Simulation summary

According to LAK, C15 Ni2La (space group Fd-3m) (r2SCAN structure) has a Fermi velocity averaged over the Fermi surface of 4.36 ×10⁵ m/s. According to LAK, Ir2Lu3Ge3 (space group Cmcm) (r2SCAN structure, axes a < b < c) has a Fermi velocity averaged over the Fermi surface of 5.23 ×10⁵ m/s. At the r2SCAN + spin-orbit coupling level, filled skutterudite Ru4LaP12 (r2SCAN structure) shows a Fermi velocity averaged over the Fermi surface of 2.50 ×10⁵ m/s. At the hybrid DFT (HSE06) level, ZrBe5 (space group P6/mmm) (r2SCAN structure) shows a Fermi velocity averaged over the Fermi surface of 5.73 ×10⁵ m/s.